intermetallic Fe₄CoAl (P4/mmm)
functional: r²SCAN
crystallographic density Dx: 7.21 g/cm³
energy above the lowest-energy combination of other phases: 74 meV atom⁻¹
cohesive energy: 4.63 eV/atom
density of states at the Fermi level: 0.59 per eV per atom

Lu₂CdSe₄ (lutetium cadmium selenide) (Imma)
functional: r2SCAN+rVV10
B0: 56 GPa

Ta14W14O76Te (R3)
functional: HSE06
calculated band gap: 2.44 eV

AgAlSi₂As₄ (I4̄)
functional: HSE06
heat of formation: -0.18 eV/atom

Ac₂GaN₃ (actinium gallium nitride) (Cmcm), (1 1 2)-oriented surface
functional: HSE06, as a correction to r2SCAN+rVV10
remark: about 1.4 eV more on a face of like energy; the crystal distorts in a learned potential
HSE06 ionization potential of the most stable surface: 3.22 eV
EA (HSE06): 1.21 eV

LaIrO₃ (lanthanum iridium oxide) (Pnma)
functional: r2SCAN with spin-orbit coupling
E_inv (r2SCAN, negative for inverted bands): 1.75 eV

Bi₁₀Se₃ (bismuth selenide) (R3̄m)
functional: r2SCAN+rVV10
B0: 37 GPa

NaLaTiO₄ (sodium lanthanum titanium oxide) (P4/nmm)
functional: r²SCAN
magnetization M: 0.00 Bohr magnetons per atom